Crystal; Symmetry; Case; Theory; net magnetic moment μ [μB per atom]
Co2Pt6Cu5Ni3; C2; -; r2SCAN; 0.5
CoCu4; -; (0001) film, about 10 Å thick ({111} on the underlying cubic axes), with Ru for the outermost Cu; HSE06; 1.0